Calculated properties

| compound | system | theory | remark | result |
|---|---|---|---|---|
| a free-standing (001) film of 8 cation layers cut from polar orthorhombic (Pca21) HfO2 | polar axis c, with 1 × (F⁻ added on the positive face and O replaced by F on the negative face) per 26 Å² cell | r2SCAN+rVV10 | the same calculation in HSE06 missed its lab check; the k-mesh can miss a band edge | ionisation energy (from the bulk band edge, polarization's positive face) 6.85 eV; ionisation energy (from the bulk band edge, polarization's negative face) 7.62 eV |
| a free-standing (001) film of 3 cation layers cut from polar orthorhombic (Pca21) Hf0.5Zr0.5O2 | polar axis c, Hf and Zr in alternate planes, with 1 × (OH⁻ added on the positive face and H⁺ added on the negative face) per 26 Å² cell | r2SCAN+rVV10 | not checked against measurements; sensitive to the arrangement of H; the k-mesh can miss a band edge | ionisation energy (polarization's positive face) 6.20 eV; ionisation energy (polarization's negative face) 6.48 eV; electron affinity (polarization's positive face) 2.61 eV; electron affinity (polarization's negative face) 2.89 eV; calculated band gap (counting any surface states) 3.59 eV |
| freestanding (001)-oriented ZrO2 thin film 6 cation layers thick, cut from the ferroelectric orthorhombic Pca2_1 phase | polar axis c, with 2 NH3 taken up on each face per 27 Å² cell, faces named by its polarization as cut | one-shot HSE06 on r2SCAN+rVV10 orbitals and geometries | not checked against measurements; the film left that phase as it relaxed, and what it became depends on the search; sensitive to the arrangement of H; the k-mesh can miss a band edge | ionisation energy (polarization's positive face) 4.52 eV; ionisation energy (polarization's negative face) 5.72 eV |